DFT results

1. Sc2CrFe5B2 (space group P4212): r²SCAN electrons per atom (filled shells, Sc 3d) 2.0, band centre from the Fermi level (filled shells, Sc 3d) -2.22 eV, electrons per atom (filled shells, Cr 3d) 5.1, band centre from the Fermi level (filled shells, Cr 3d) -2.10 eV, electrons per atom (filled shells, Fe 3d) 6.7, band centre from the Fermi level (filled shells, Fe 3d) -2.62 eV
2. K2PbP4O12 (space group I-4): r²SCAN electrons per atom (filled shells, P 3p) 1.2, band centre from the valence band top (filled shells, P 3p) -5.98 eV, electrons per atom (filled shells, O 2p) 5.0, band centre from the valence band top (filled shells, O 2p) -3.19 eV
3. LaIrZnGe2 (space group I-4m2): r²SCAN states at Fermi level with spin-orbit coupling 0.55 per eV per atom
4. NaInPaCl6 (space group P-31c): r²SCAN+rVV10 quadrupole coupling size (In) 7.03 MHz, highest NQR line (In) 1.17 MHz, field gradient Vzz (Cl) 3.35 ×10²¹ V/m², field gradient's asymmetry (Cl) 0.75, quadrupole coupling size (Cl) 6.62 MHz, highest NQR line (Cl) 3.61 MHz
5. ErIr3B2 (space group P6/mmm): r²SCAN absorption of a small sphere in water (400 to 700 nm) 15 μm²/μm³, absorption of a small sphere in water (700 to 1350 nm) 4.8 μm²/μm³
6. TaCo4Al5 (space group P4/mmm): r²SCAN net moment 0.00 μB per atom
7. CoGa2TeO6 (space group C2/c): r²SCAN+U Curie Weiss temperature -2.3 K
8. Y3Au8Al3 (space group C2/m): r²SCAN resistivity times mean free path along worst axis 27.0 ×10⁻¹⁶ Ω m²
9. Ti4Ta2C3As3 (space group C2/c): r²SCAN energy of formation -0.95 eV per atom
10. LaMgCuGe2 (space group I-4m2): r²SCAN mean Bader charge (La) 1.48 e, mean Bader charge (Mg) 1.56 e, mean Bader charge (Cu) -0.32 e, mean Bader charge (Ge) -1.36 e
11. Pt5Bi8I3 (space group C2/m): r²SCAN+rVV10 (remark: metallic, and in good metals electrons carry most of the heat) bulk over shear modulus 2.77, longitudinal sound speed 2.59 km/s, transverse sound speed 1.28 km/s, mean sound speed 1.44 km/s, Debye temperature 140 K, minimum lattice thermal conductivity 0.31 W/(m K)
12. C10H13CuN3O6 (space group P-1): r²SCAN+rVV10 mean Bader charge (N) -1.01 e, mean Bader charge (H) 0.24 e, mean Bader charge (Cu) 1.16 e, mean Bader charge (C) 0.58 e, mean Bader charge (O) -1.17 e